Calculated properties

We ran B3LYP-D4/C-PCM on the third intermediate in the aqueous cleavage of the Si-N bond of Si(NH2)3-NHSi(OH)3 (a cluster model of silicon nitride) by H3PO4 (3 further explicit waters, etchant at 1 mol/L, associative path; at this point: adduct) and found that its Si–N distance to the leaving group is 1.975 Å, its length of the new Si-O bond is 1.684 Å and its ∠(new ligand–central atom–leaving group) is 90 degrees.
When the second transition state in the aqueous cleavage of the Si-N bond of SiF3-N(SiH3)2 (a cluster model of silicon nitride) by water (helped by H2SO4) (3 further explicit waters, etchant at 1 mol/L, its parts already together, associative path; at this point: H transfer) is calculated with B3LYP-D4/C-PCM, the Si–N distance to the leaving group is 1.808 Å and the abs(ν_imag) is 1022 cm-1.
We ran B3LYP-D4/C-PCM on the first transition state in the aqueous cleavage of the Si-N bond of Si(SiH3)(NH2)2-NHSiH3 (a cluster model of silicon-rich nitride) by acid hydrolysis with H3O⁺ (3 further explicit waters, etchant at 1 mol/L, associative path; at this point: Si-O forms) and found that its Si–N distance to the leaving group is 1.711 Å, its abs(ν_imag) is 59 cm-1, its interatomic distance r(Si-O) for the developing bond is 2.563 Å and its angle θ between the incipient bond and the bond to the leaving group (LG) is 80 degrees.
We ran ωB97X-D3(BJ) on the [C6H5NH2···SiH(NH2)3]‡ transition state on the gas-phase pathway to H2 + Si(NH2)3(NHC6H5) (singlet path; second reactant: a molecular model of a hydride on nitride; surface modeled: silicon nitride) and found that its Si···N separation in the nascent bond is 1.90 Å and its Mayer bond order (MBO) of the Si–N bond being formed is 0.64.
When the third transition state in the aqueous cleavage of the Si-N bond of Si(OH)3-N(SiH3)2 (a cluster model of silicon nitride) by water (helped by ethylenediamine) (3 further explicit waters, etchant at 1 mol/L, associative path; at this point: Si-N breaks and H transfer) is calculated with B3LYP-D4/C-PCM, the Si–N distance to the leaving group is 2.364 Å and the abs(ν_imag) is 187 cm-1.
When the third transition state in the aqueous cleavage of the Si-N bond of Si(NH2)3-N(SiH3)2 (a cluster model of silicon nitride) by HF2⁻ with NH4⁺ (3 further explicit waters, etchant at 1 mol/L, its parts already together, associative path; at this point: Si-F forms) is calculated with B3LYP-D4/C-PCM, the Si–N distance to the leaving group is 1.771 Å, the abs(ν_imag) is 104 cm-1, the interatomic distance r(Si-F) for the developing bond is 2.447 Å and the angle θ between the incipient bond and the bond to the leaving group (LG) is 173 degrees.
When the second intermediate in the aqueous cleavage of the Si-N bond of Si(NH2)2F-NHSiH3 (a cluster model of silicon nitride) by HF2⁻ with NH4⁺ (3 further explicit waters, etchant at 1 mol/L, its parts already together, associative path; at this point: adduct) is calculated with B3LYP-D4/C-PCM, the Si–N distance to the leaving group is 1.703 Å.
We ran B3LYP-D4/C-PCM on the third intermediate in the aqueous cleavage of the Si-N bond of Si(OH)3-NHSiF3 (a cluster model of silicon nitride) by HF2⁻ (3 further explicit waters, etchant at 1 mol/L, associative path; at this point: adduct) and found that its Si–N distance to the leaving group is 2.107 Å, its length of the new Si-F bond is 1.681 Å and its ∠(new ligand–central atom–leaving group) is 176 degrees.